1. TlInMo$_{2}$O$_{8}$ [#164]: LDA bulk modulus 54 GPa
2. ZrTi$_{5}$Ga$_{2}$N$_{2}$ [#38]: PET-MAD-S 1.6 (machine-learned potential) bulk modulus 133 GPa
3. HfAgZn$_{2}$ [#225]: PET-OMat-S (machine-learned potential) bulk modulus 105 GPa
4. SrCaAuSb [F-43m]: PBEsol bulk modulus 47 GPa
5. ZrTa$_{2}$W$_{3}$ [#123]: PBEsol bulk modulus 222 GPa
6. TaNbCo$_{4}$B$_{4}$ [#65]: HSE06 bulk modulus 317 GPa
7. BaHfN$_{2}$ [#122]: PBEsol bulk modulus 90 GPa
8. MgTiIrIn [#216]: PET-OMat-S (machine-learned potential) bulk modulus 133 GPa
9. Ca$_{8}$CdPd$_{3}$ [#89]: MACE-MPA-0 (machine-learned potential) bulk modulus 31 GPa
10. Hf$_{3}$ZrGeSi [#5]: PET-MAD-S 1.6 (machine-learned potential) bulk modulus 121 GPa
11. InAlPSb [#17]: PET-MAD-S 1.6 (machine-learned potential) bulk modulus 58 GPa
12. LaSc$_{2}$In$_{3}$ [#123]: r2SCAN bulk modulus 63 GPa
13. MgSc$_{2}$Se$_{2}$Te$_{2}$ [#1]: PET-OMat-S (machine-learned potential) bulk modulus 18 GPa
14. ScPdAgZn [#216]: HSE06 bulk modulus 106 GPa
15. Mo$_{4}$Pt [#166]: PBEsol bulk modulus 275 GPa
16. LuScCu$_{2}$O$_{2}$Se$_{2}$ [#99]: PBEsol+U+D3(BJ)-ATM bulk modulus 106 GPa